3C-silicon carbide (space group F-43m), (1 1 0)-oriented surface, H-capped slab of thickness 14.0 Å | HSE06@PBE | E_vac − E_CBM: 3.0 eV
MnBi2Se2Te2 (space group R-3m), sheet, 2 layers | PBE+D3(BJ) | E_vac − E_CBM: 3.9 eV
GaAl3AsSb3 (space group R3m), (11-20)-oriented surface, thickness t = 8.6 Å | GGA-PBE | E_vac − E_CBM: 4.0 eV
Sn3S2Se4 (space group Cm), 2D form, 2-layer-thick film | r2SCAN+D3(BJ) (remark: doubtful) | E_vac − E_CBM: 5.2 eV